When the (010) surface of Al3P2As (space group Imm2) (5.9 Å film) is calculated with PBE+D3, the calculated energy band gap is 0.2 eV. We ran MACE-MPA-0 (machine-learned potential) on neutral Pb on the Si site in a sheet of C2Pb3Si (24-atom supercell, referenced to the pure elements) and found that its defect formation energy is 0.9 eV.